First-principles data

- Ru3Si [P4/mmm]: DFT (r2SCAN) density 10.59 g/cm³, energy above competing phases 77 meV/atom, cohesive energy 6.13 eV/atom, states at Fermi level 0.61 per eV per atom